Calculated properties

According to LDA, PbGeCSi [P3m1] (at 1.5 GPa) has a N(E) within ~0.4 eV of E_F of 0.209 states/eV per atom.
According to PBEsol, LiVF4 [I41md] (+2.4% biaxial strain in the (100) plane) (remark: doubtful) has a N(E) within ~0.4 eV of E_F of 0.506 states/eV per atom and an electron spin polarization in an energy window around E_F of 100 %.
At the rev-vdW-DF2 level, WMoP2I2 [Pmc21] (-1.5% biaxial strain in the (010) plane) shows a N(E) within ~0.4 eV of E_F of 0.595 states/eV per atom, an E_strained − E_unstrained of 4.858 meV per atom and a mean in-plane normal stress in the tension-positive convention of -2.540 GPa.
According to r2SCAN+D3(BJ), CdSn5O6 [P4mm] has a N(E) within ~0.4 eV of E_F of 0.145 states/eV per atom.
At the r2SCAN level, Ru4Pt2NiAl7 [P4mm] (at 2 GPa) shows a N(E) within ~0.4 eV of E_F of 0.412 states/eV per atom.
According to GFN1-xTB (tight binding), Nb2Mo2S5Se3 [P3m1] (+0.8% biaxial strain in the (0001) plane) has a N(E) within ~0.4 eV of E_F of 0.565 states/eV per atom.
At the LDA level, TaNb2N3 [Pmn21] shows a N(E) within ~0.4 eV of E_F of 0.112 states/eV per atom.
According to PBE, HfVO4 [P21/c] has a N(E) within ~0.4 eV of E_F of 0.413 states/eV per atom and a maximum local spin moment of 0.996 μB.
According to revTPSS, LiLaP2O7 [I-4m2] (remark: doubtful) has a N(E) within ~0.4 eV of E_F of 0.040 states/eV per atom.
According to PBEsol, PdCo [R-3m] (remark: not the ground state) has a N(E) within ~0.4 eV of E_F of 1.607 states/eV per atom and a maximum local spin moment of 1.913 μB. In experiments on PdCo (phase not stated), the ordered moment is 2 μB (for Co, neutron diffraction).
According to revTPSS, Hf2ZrTaO8 [Pmm2] (+1% biaxial strain in the (001) plane, other dimensions held) (remark: doubtful) has a N(E) within ~0.4 eV of E_F of 0.282 states/eV per atom.
According to RPBE+D3+SOC, GaAl2P3 [P-3m1] has a N(E) within ~0.4 eV of E_F of 0.355 states/eV per atom.
According to PBE+D4, klockmannite CuSe [P63/mmc] (-2% uniaxial strain along [0001]) has a N(E) within ~0.4 eV of E_F of 0.350 states/eV per atom.
According to PBE, triiron tetraselenide (Fe3Se4) [C2/m] (spins alternating (010) planes) has a N(E) within ~0.4 eV of E_F of 0.903 states/eV per atom and a maximum local spin moment of 0.001 μB. In experiments on Fe3Se4 (monoclinic, pseudo NiAs type, C2/m), the ordered moment is 2.89 μB (powder, for Fe, 4.2 K, Fe(1) site, 2(c), neutron diffraction).
At the PBEsol level, LaFe4P12 [Im-3] (+0.75% biaxial strain in the (001) plane) (remark: doubtful) shows a N(E) within ~0.4 eV of E_F of 0.295 states/eV per atom.
According to LDA, W2ReS6O3 [Cmmm] has a N(E) within ~0.4 eV of E_F of 0.375 states/eV per atom.